According to LDA, W4SSe7 (space group Cm) (-1.5% uniaxial strain along [100]) has an energy difference ΔE with respect to the unstrained lattice of 1.084 meV/atom and an axial stress under uniaxial loading (tensile positive) of -1.261 GPa.
At the GGA-PBE level, GeSc2Se2Te2 (space group #25) (+1.5% biaxial (010) strain at constant perpendicular cell length) shows an energy difference ΔE with respect to the unstrained lattice of 3.739 meV/atom and a half-trace of the in-plane stress tensor (compression negative) of 1.632 GPa.
According to PET-OMat-S (machine-learned potential), Ta5MoC3N3 (space group #156) (uniaxially strained by -2% along [11-20]) has an energy difference ΔE with respect to the unstrained lattice of 6.137 meV/atom and an axial stress under uniaxial loading (tensile positive) of -9.341 GPa.
At the CHGNet 0.3.0 (machine-learned potential) level, InGaAlN3 (space group #36) (ε_biax = +1.5% in the (010) plane) shows an energy difference ΔE with respect to the unstrained lattice of 3.709 meV/atom and a half-trace of the in-plane stress tensor (compression negative) of 3.127 GPa.
At the GGA-PBE level, AgHgAsS3 (space group Cc) (+0.8% biaxial strain in the (010) plane) shows an energy difference ΔE with respect to the unstrained lattice of 0.423 meV/atom and a half-trace of the in-plane stress tensor (compression negative) of 0.412 GPa.
At the CHGNet 0.3.0 (machine-learned potential) level, In2PAs (space group P-4m2) (+1% biaxial strain in the (001) plane, other dimensions held) shows an energy difference ΔE with respect to the unstrained lattice of 1.489 meV/atom and a half-trace of the in-plane stress tensor (compression negative) of 0.819 GPa.
At the CHGNet 0.3.0 (machine-learned potential) level, SnZnSi2O6 (space group #15) (+2.25% biaxial (100) strain at constant perpendicular cell length) shows an energy difference ΔE with respect to the unstrained lattice of 5.546 meV/atom and a half-trace of the in-plane stress tensor (compression negative) of 2.667 GPa.
At the MACE-MPA-0 (machine-learned potential) level, YAuO2 (space group #194) (+3% biaxial (0001) strain at constant perpendicular cell length) shows an energy difference ΔE with respect to the unstrained lattice of 23.36 meV/atom and a half-trace of the in-plane stress tensor (compression negative) of 6.840 GPa.
At the PET-OMAD-S (machine-learned potential) level, Al2Au (space group #140) (ε_biax = +2.25% in the (110) plane) shows an energy difference ΔE with respect to the unstrained lattice of 4.571 meV/atom and a half-trace of the in-plane stress tensor (compression negative) of 1.634 GPa.
According to PET-OMat-S (machine-learned potential), HfTa3NbC5 (space group #44) (ε_biax = +0.75% in the (001) plane) has an energy difference ΔE with respect to the unstrained lattice of 2.251 meV/atom and a half-trace of the in-plane stress tensor (compression negative) of 4.167 GPa.
At the PBE+D3(BJ) level, WMoS3Se (space group #156) (under +6.75% shear between [1-100] and [11-20]) shows an energy difference ΔE with respect to the unstrained lattice of 22.87 meV/atom and a shear stress σs of 6.014 GPa.
According to PET-OMAD-S (machine-learned potential), Y5Pb3 (space group #193) (ε_biax = +2% in the (10-10) plane) has an energy difference ΔE with respect to the unstrained lattice of 7.597 meV/atom and a half-trace of the in-plane stress tensor (compression negative) of 2.072 GPa.
At the GFN1-xTB (tight binding) level, Si3C2Ge (space group #8) (ε_biax = -0.75% in the (001) plane) shows an energy difference ΔE with respect to the unstrained lattice of 1.376 meV/atom and a half-trace of the in-plane stress tensor (compression negative) of -1.997 GPa.
According to MACE-MPA-0 (machine-learned potential), CdMgZn2Te4 (space group #25) (uniaxially strained by +3% along [010]) has an energy difference ΔE with respect to the unstrained lattice of 3.681 meV/atom and an axial stress under uniaxial loading (tensile positive) of 1.177 GPa.
According to PET-OMat-S (machine-learned potential), Cd3PSb (space group Pmm2) (-1% biaxial strain in the (001) plane) has an energy difference ΔE with respect to the unstrained lattice of 1.096 meV/atom and a half-trace of the in-plane stress tensor (compression negative) of -0.634 GPa.
According to SevenNet-l3i5 (machine-learned potential), Ga (space group Cmce) (+3.6% biaxial strain in the (100) plane, other dimensions held) has an energy difference ΔE with respect to the unstrained lattice of 15.06 meV/atom and a half-trace of the in-plane stress tensor (compression negative) of 2.985 GPa.
At the GGA-PBE level, SnSi3C4 (space group #215) (under uniaxial strain of +1% in the [111] direction, other dimensions fixed) shows an energy difference ΔE with respect to the unstrained lattice of 1.544 meV/atom and an axial stress under uniaxial loading (tensile positive) of 4.242 GPa.
According to PET-OMat-S (machine-learned potential), MgCd2ZnS4 (space group #156) (under uniaxial strain of +2% in the [1-100] direction, other dimensions fixed) has an energy difference ΔE with respect to the unstrained lattice of 2.396 meV/atom and an axial stress under uniaxial loading (tensile positive) of 1.587 GPa.
According to MACE-MPA-0 (machine-learned potential), CuAu-ordered Ga2AsSb (space group #115) (uniaxially strained by +3% along [001]) has an energy difference ΔE with respect to the unstrained lattice of 3.611 meV/atom and an axial stress under uniaxial loading (tensile positive) of 1.480 GPa.
According to PET-OMat-S+D3(BJ) (machine-learned potential), HgZnTe2 (space group #160) (ε_biax = +2% in the (11-20) plane) has an energy difference ΔE with respect to the unstrained lattice of 5.939 meV/atom and a half-trace of the in-plane stress tensor (compression negative) of 1.476 GPa.
According to PET-OMAD-S (machine-learned potential), GaSe (space group P63/mmc) (+3% biaxial strain in the (11-20) plane) has an energy difference ΔE with respect to the unstrained lattice of 12.34 meV/atom and a half-trace of the in-plane stress tensor (compression negative) of 3.180 GPa.
At the PBE+D3(BJ) level, RbLaAsCl (space group #160) (ε_biax = -1% in the (0001) plane) shows an energy difference ΔE with respect to the unstrained lattice of 1.271 meV/atom and a half-trace of the in-plane stress tensor (compression negative) of -0.616 GPa.
At the GGA-PBE level, a nanosheet of MoSTe (ε_biax = +1% in plane) shows an energy difference ΔE with respect to the unstrained lattice of 2.337 meV/atom and a mean in-plane stress (σxx + σyy)/2 (negative in compression) of 1.236 N/m.
At the rigid-ion Morse (force field) level, monoclinic ZrO2 (space group #14) (ε_biax = -1.5% in the (010) plane) shows an energy difference ΔE with respect to the unstrained lattice of 4.479 meV/atom and a half-trace of the in-plane stress tensor (compression negative) of -4.286 GPa.